First-principles data

Sn12Ge11TeO48 [P1] by B3LYP -> heat of formation -1.6 eV per atom
hexagonal HfTi2O3 (hafnium titanium oxide) [P-62m, No. 189] by DFT (r2SCAN) -> heat of formation -2.8 eV per atom